When V4Cr3Al (#123) is calculated with DFT (r2SCAN), the elastic constant (C11) is 220 GPa, the elastic constant (C12) is 80.5 GPa, the elastic constant (C13) is 72.0 GPa, the elastic constant (C33) is 241 GPa, the elastic constant (C44) is 60.4 GPa and the elastic constant (C66) is 82.8 GPa.
We ran r²SCAN+rVV10 on C9H15N9OZn (Cc) and found that its elastic constant (C11) is 31.8 GPa, its elastic constant (C12) is 18.3 GPa, its elastic constant (C13) is 20.1 GPa, its elastic constant (C22) is 29.1 GPa, its elastic constant (C23) is 20.8 GPa and its elastic constant (C33) is 30.9 GPa.
When Fe6Al5 (#12) is calculated with DFT (r2SCAN), the elastic constant (C46) is 2.7 GPa.
We ran DFT (r2SCAN) on MnPdAs (#189) and found that its elastic constant (C11) is 153 GPa, its elastic constant (C12) is 113 GPa, its elastic constant (C13) is 96.2 GPa, its elastic constant (C33) is 153 GPa and its elastic constant (C44) is 12.1 GPa.
When Nb2Au (#69) is calculated with DFT (r2SCAN), the elastic constant (C44) is 57.1 GPa, the elastic constant (C55) is 93.7 GPa and the elastic constant (C66) is 32.3 GPa.
We ran DFT (r2SCAN) on Sr4MgZn2 (#166) and found that its elastic constant (C11) is 30.7 GPa, its elastic constant (C12) is 18.5 GPa, its elastic constant (C13) is 11.3 GPa, its elastic constant (C33) is 34.2 GPa, its elastic constant (C44) is 13.8 GPa and its elastic constant (C14) is 0.6 GPa.
We ran r²SCAN+U on Sr3Ca5Mn5Ti3O24 (P1) and found that its elastic constant (C24) is 1.0 GPa, its elastic constant (C25) is 0.2 GPa, its elastic constant (C26) is -2.4 GPa, its elastic constant (C34) is -5.2 GPa, its elastic constant (C35) is -3.4 GPa and its elastic constant (C36) is -2.1 GPa.
We ran DFT (r2SCAN) on SrPd2InGa (#129) and found that its elastic constant (C11) is 110 GPa, its elastic constant (C12) is 57.9 GPa, its elastic constant (C13) is 73.6 GPa, its elastic constant (C33) is 107 GPa, its elastic constant (C44) is 27.5 GPa and its elastic constant (C66) is 16.1 GPa.
We ran DFT (r2SCAN) on Ba7Sr5 (C2/m) and found that its elastic constant (C46) is 0.3 GPa.
When AgTiO3 (P-1) is calculated with DFT (r2SCAN), the elastic constant (C11) is 285 GPa, the elastic constant (C12) is 98.3 GPa, the elastic constant (C13) is 104 GPa, the elastic constant (C22) is 149 GPa, the elastic constant (C23) is 77.7 GPa and the elastic constant (C33) is 177 GPa.
When CuMoO4-III (P-1) is calculated with DFT (r2SCAN), the elastic constant (C11) is 178 GPa, the elastic constant (C12) is 99.3 GPa, the elastic constant (C13) is 101 GPa, the elastic constant (C22) is 249 GPa, the elastic constant (C23) is 103 GPa and the elastic constant (C33) is 190 GPa.
When YSc2Al3 (#123) is calculated with DFT (r2SCAN), the elastic constant (C11) is 92.7 GPa, the elastic constant (C12) is 67.3 GPa, the elastic constant (C13) is 63.3 GPa, the elastic constant (C33) is 103 GPa, the elastic constant (C44) is 86.3 GPa and the elastic constant (C66) is 87.1 GPa.
When SrMgCuZn2 (#44) is calculated with DFT (r2SCAN), the elastic constant (C11) is 63.4 GPa, the elastic constant (C12) is 38.0 GPa, the elastic constant (C13) is 42.6 GPa, the elastic constant (C22) is 68.7 GPa, the elastic constant (C23) is 40.5 GPa and the elastic constant (C33) is 75.0 GPa.
We ran DFT (r2SCAN) on α-Ta5Si3 and found that its elastic constant (C11) is 441 GPa, its elastic constant (C12) is 117 GPa, its elastic constant (C13) is 142 GPa, its elastic constant (C33) is 391 GPa, its elastic constant (C44) is 152 GPa and its elastic constant (C66) is 137 GPa.
When AgBi6O4(AsO4)4 (P-1) is calculated with DFT (r2SCAN), the elastic constant (C45) is 7.4 GPa, the elastic constant (C46) is 3.3 GPa and the elastic constant (C56) is 8.9 GPa.
We ran DFT (r2SCAN) on Ti3B3N (#63) and found that its elastic constant (C44) is 187 GPa, its elastic constant (C55) is 234 GPa and its elastic constant (C66) is 178 GPa.
When Zr4MnGa3 (Pmm2) is calculated with DFT (r2SCAN), the elastic constant (C11) is 145 GPa, the elastic constant (C12) is 103 GPa, the elastic constant (C13) is 64.3 GPa, the elastic constant (C22) is 181 GPa, the elastic constant (C23) is 54.0 GPa and the elastic constant (C33) is 235 GPa.
We ran DFT (r2SCAN) on CoAl2S4 (#227) and found that its elastic constant (C11) is 133 GPa, its elastic constant (C12) is 73.3 GPa and its elastic constant (C44) is 67.8 GPa.
We ran DFT (r2SCAN) on V2S3 (P-1) and found that its elastic constant (C11) is 145 GPa, its elastic constant (C12) is 36.6 GPa, its elastic constant (C13) is 43.8 GPa, its elastic constant (C22) is 131 GPa, its elastic constant (C23) is 40.9 GPa and its elastic constant (C33) is 139 GPa.
When kurgantaite (SrCaB5O9Cl·H2O) is calculated with DFT (r2SCAN), the elastic constant (C45) is -2.4 GPa, the elastic constant (C46) is 5.2 GPa and the elastic constant (C56) is -7.7 GPa.
When Nb4GaC2 (#63) is calculated with DFT (r2SCAN), the elastic constant (C11) is 343 GPa, the elastic constant (C12) is 178 GPa, the elastic constant (C13) is 159 GPa, the elastic constant (C22) is 299 GPa, the elastic constant (C23) is 181 GPa and the elastic constant (C33) is 341 GPa.
When CrPd6Sb (#123) is calculated with DFT (r2SCAN), the elastic constant (C11) is 211 GPa, the elastic constant (C12) is 142 GPa, the elastic constant (C13) is 143 GPa, the elastic constant (C33) is 210 GPa, the elastic constant (C44) is 76.1 GPa and the elastic constant (C66) is 65.3 GPa.
When Te2O5 (#4) is calculated with DFT (r2SCAN), the elastic constant (C46) is -13.3 GPa.
We ran DFT (r2SCAN) on Sc5Se2 (#15) and found that its elastic constant (C11) is 105 GPa, its elastic constant (C12) is 36.9 GPa, its elastic constant (C13) is 55.0 GPa, its elastic constant (C22) is 103 GPa, its elastic constant (C23) is 57.6 GPa and its elastic constant (C33) is 131 GPa.
When La4Pb3 (#220) is calculated with DFT (r2SCAN), the elastic constant (C11) is 94.0 GPa, the elastic constant (C12) is 22.8 GPa and the elastic constant (C44) is 22.2 GPa.
We ran DFT (r2SCAN) on LaYCu2Si2 (P-3m1) and found that its elastic constant (C11) is 192 GPa, its elastic constant (C12) is 45.7 GPa, its elastic constant (C13) is 68.1 GPa, its elastic constant (C33) is 112 GPa, its elastic constant (C44) is 60.0 GPa and its elastic constant (C14) is 6.4 GPa.
When Ta2CrRh (#123) is calculated with DFT (r2SCAN), the elastic constant (C11) is 339 GPa, the elastic constant (C12) is 198 GPa, the elastic constant (C13) is 195 GPa, the elastic constant (C33) is 363 GPa, the elastic constant (C44) is 77.7 GPa and the elastic constant (C66) is 68.9 GPa.
We ran DFT (r2SCAN) on CoPdAs4 (P2/m) and found that its elastic constant (C44) is 58.8 GPa, its elastic constant (C55) is 103 GPa, its elastic constant (C66) is 106 GPa, its elastic constant (C15) is -11.0 GPa, its elastic constant (C25) is -7.5 GPa and its elastic constant (C35) is 9.8 GPa.
We ran r²SCAN+rVV10 on ZnMnIn4Se8 (#81) and found that its elastic constant (C16) is 0.0 GPa.
When Ba3Au4Zn2 (#12) is calculated with DFT (r2SCAN), the elastic constant (C44) is 14.0 GPa, the elastic constant (C55) is 16.1 GPa, the elastic constant (C66) is 14.4 GPa, the elastic constant (C15) is -6.2 GPa, the elastic constant (C25) is -9.1 GPa and the elastic constant (C35) is -7.2 GPa.
When (C8H14N2)Cl2 (#2) is calculated with r²SCAN+rVV10, the elastic constant (C24) is 1.1 GPa, the elastic constant (C25) is -0.5 GPa, the elastic constant (C26) is -3.0 GPa, the elastic constant (C34) is 5.6 GPa, the elastic constant (C35) is -9.6 GPa and the elastic constant (C36) is -0.7 GPa.
We ran DFT (r2SCAN) on Sr3Al2O6 (#139) and found that its elastic constant (C11) is 210 GPa, its elastic constant (C12) is 146 GPa, its elastic constant (C13) is 63.5 GPa, its elastic constant (C33) is 242 GPa, its elastic constant (C44) is 73.8 GPa and its elastic constant (C66) is 148 GPa.